DFT results

Calculations on Cl_O in K2Zn(H2P2O7)2·2H2O (P-1) (2i site at (0.05, 0.21, 0.77)) with r2SCAN with HSE06 band edges yield an ε(1+/1−) − Ev of 4.14 eV and an Ec − ε(1+/1−) of 3.00 eV.

Calculations on V_Se in HgInAsSe (R3m) with r2SCAN+rVV10 with HSE06 band edges (remark: further charges may be stable) yield an ε(2+/1+) − Ev of 0.19 eV, an Ec − ε(2+/1+) of 0.01 eV, an ε(1+/0) − Ev of 0.20 eV and an Ec − ε(1+/0) of 0.00 eV.

Calculations on Ga_W in 2H-WSe2 (P6_3/mmc) with r2SCAN+rVV10 with HSE06 band edges (remark: further charges may be stable) yield an ε(0/1−) − Ev of 0.57 eV and an Ec − ε(0/1−) of 0.93 eV.

With DD-RSH-CAM, we obtain for Th_Rb in Rb4ThMo4O16 (C2/c) (8f site, fractional coordinates 0.11, 0.25, 0.21) an ε(3+/1+) − Ev of 4.78 eV and an Ec − ε(3+/1+) of 2.47 eV.

With r2SCAN with HSE06 band edges, we obtain for Nb vacancy in CuNb13O33 (C2/m) (site 4i at 0.14 0 0.97) (remark: By its imaginary polar vibration the perfect crystal would distort at 0 K, and these numbers are for the undistorted form) an ε(0/1−) − Ev of 0.07 eV, an Ec − ε(0/1−) of 1.90 eV, an ε(4−/5−) − Ev of 1.36 eV and an Ec − ε(4−/5−) of 0.61 eV.

Calculations on Ca on Dy's site in Na3DyCl6 (P21/c) with DFT-HSE06 (remark: further charges may be stable; 4f levels left out) yield an ε(0/1−) − Ev of 0.93 eV and an Ec − ε(0/1−) of 5.84 eV.

With DFT-r2SCAN, we obtain for Nb on Sn's site next to a vacancy of Sn in rutile SnO2 (P42/mnm) (remark: the host may rearrange around Nb_Sn–v_Sn(0); Nb_Sn–v_Sn can rearrange into a lower defect) an ε(0/2−) − Ev of 0.92 eV.

With DFT-HSE06, we obtain for Fe on Zn's site in Zn5Te4S (Imm2) (site 2a at 0 0 0) an ε(0/1−) − Ev of 1.84 eV and an Ec − ε(0/1−) of 0.13 eV.

Calculations on the (V_Hf + V_O) complex in m-HfO2 with DFT-HSE06 (remark: the host may rearrange around v_Hf–v_O(+2); a lower state of v_Hf–v_O(+2) may be missing; the host may rearrange around v_Hf–v_O(+1)) yield an ε(2+/1+) − Ev of 0.63 eV and an Ec − ε(2+/1+) of 5.06 eV.

With DFT-r2SCAN, we obtain for the (Mg_Ga + V_Ga) complex in wurtzite GaN (P6_3mc) (remark: Mg_Ga–v_Ga(-4) may not be converged; Mg_Ga–v_Ga can rearrange into a lower defect) an ε(3−/4−) − Ev of 2.56 eV.

Calculations on the (Be_Al + C_N) complex in wurtzite AlN with PBE0 (remark: Be_Al–C_N(+6) can rearrange into a lower defect; Be_Al–C_N(+6) may not be converged; Be_Al–C_N(+4) may not be converged) yield an ε(6+/4+) − Ev of 0.50 eV.

With r2SCAN with HSE06 band edges, we obtain for a vanadium-on-Hf substitution in Ca2Hf7O16 (R-3) (at (0, 0, 0), Wyckoff 3a) (remark: further charges may be stable) an ε(2−/3−) − Ev of 5.37 eV and an Ec − ε(2−/3−) of 0.60 eV.